Computed values

1. AlNbO₄ [F4̄3m, cubic], neutral point defect V_Al, supercell size: 24 atoms, reference: pure elements: DFT-r2SCAN E_form 15.69 eV
2. Ag₈Ga₃ [C2/m, monoclinic]: MACE-MPA-0 (machine-learned potential) Hill-averaged shear modulus GH 13.22 GPa, polycrystalline Young's modulus (Hill) 37.33 GPa, largest normal-mode wavenumber at the simulation cell's Brillouin-zone center 141.8 cm^-1, Poisson's ratio (Voigt–Reuss–Hill average) 0.412, longitudinal wave speed cL in a polycrystal 3.102 km s⁻¹, vt (polycrystal) 1.198 km s⁻¹
3. Sr₃Au₂Ga₄ [C2/m, monoclinic]: DFT-HSE06 (remark: doubtful: it includes the strain energy of another functional's geometry) ΔEf -0.59 eV atom⁻¹
4. Zr₄AuGe [P4/mcc, tetragonal], point defect Si_Ge, site fraction 1/4: PET-MAD-S 1.6 (machine-learned potential) substitutional energy -0.13 eV
5. InGa2Sb3 [P3m1], Si substituting for Sb (site 3 of 6), 1 in 18: PET-OMat-S+D3(BJ) (machine-learned potential) substitutional energy 0.60 eV
6. LaYP₂ [P4/mmm, tetragonal], neutral point defect V_P (next to 2 La and 4 Y), supercell size: 32 atoms: DFT-PBEsol near-Fermi-level density of states (DOS, window half-width ≈ 0.4 eV) 0.276 states/eV per atom
7. SrMg₂In₆ [Immm, orthorhombic]: DFT-r2SCAN near-Fermi-level density of states (DOS, window half-width ≈ 0.4 eV) 0.320 states/eV per atom
8. In₈Se₇S [R3m, rhombohedral]: rev-vdW-DF2 atomic volume 29.7 Å³ per atom